Simulation summary

formula; symmetry; theory; rms displacement at 298 K (Sr, c) [Å]; rms displacement at 298 K (Sr, perpendicular to c) [Å]; rms displacement at 298 K (Ca, c) [Å]; rms displacement at 298 K (Ca, perpendicular to c) [Å]; rms displacement at 298 K (F, c) [Å]; rms displacement at 298 K (F, perpendicular to c) [Å]
tetragonal ordered Sr0.5Ca0.5F2; I4_1/amd, No. 141; r2SCAN meta-GGA; 0.080; 0.079; 0.083; 0.083; 0.099; 0.098